## FeMoO7V (#2)
DFT (PBE) results
crystallographic density D_x: 3.53 g/cm³
energy above the lowest-energy combination of other phases: -13 meV/atom
cohesive energy (E_coh): 5.76 eV per atom

## HfMnSb (P63/mmc)
DFT (r2SCAN) results
crystallographic density D_x: 10.36 g/cm³
energy above the lowest-energy combination of other phases: 141 meV/atom
cohesive energy (E_coh): 4.32 eV per atom
DOS at E_F: 0.56 per eV per atom

## Be3Nb (#166)
DFT (r2SCAN) results
crystallographic density D_x: 4.74 g/cm³
cohesive energy (E_coh): 4.72 eV per atom
DOS at E_F: 0.29 per eV per atom
expt.: density = 4.726 g/cm³ (X-ray density)

## B4Cu4S7 (#5)
DFT (r2SCAN) results
crystallographic density D_x: 4.22 g/cm³
cohesive energy (E_coh): 4.30 eV per atom

## LiCrO2 (lithium chromium oxide) (#227)
DFT (r2SCAN) results
crystallographic density D_x: 4.37 g/cm³
cohesive energy (E_coh): 5.11 eV per atom

## Al3CrO6 (#148)
DFT (PBE) results
crystallographic density D_x: 4.21 g/cm³
energy above the lowest-energy combination of other phases: 13 meV/atom
cohesive energy (E_coh): 6.03 eV per atom

## Cu5Fe3S7 (#146)
DFT (r2SCAN) results
crystallographic density D_x: 4.55 g/cm³
energy above the lowest-energy combination of other phases: 34 meV/atom
cohesive energy (E_coh): 4.05 eV per atom

## AsCa2GePd4 (#31)
DFT (PBEsol) results
crystallographic density D_x: 7.53 g/cm³
DOS at E_F: 0.32 per eV per atom

## CsCuWSe4 (P4/n)
r2SCAN+rVV10 results
crystallographic density D_x: 5.73 g/cm³
energy above the lowest-energy combination of other phases: -19 meV/atom
cohesive energy (E_coh): 4.17 eV per atom

## K2CuSb (Cmcm)
DFT (PBE) results
crystallographic density D_x: 3.28 g/cm³
energy above the lowest-energy combination of other phases: 1 meV/atom
cohesive energy (E_coh): 2.31 eV per atom

## K3O9Rb6Rh2 (#1)
DFT (r2SCAN) results
crystallographic density D_x: 3.99 g/cm³
energy above the lowest-energy combination of other phases: 66 meV/atom
cohesive energy (E_coh): 3.38 eV per atom
DOS at E_F: 0.26 per eV per atom

## HgSe3S3 (P-1)
r2SCAN+rVV10 results
crystallographic density D_x: 4.67 g/cm³
energy above the lowest-energy combination of other phases: 108 meV/atom
cohesive energy (E_coh): 2.55 eV per atom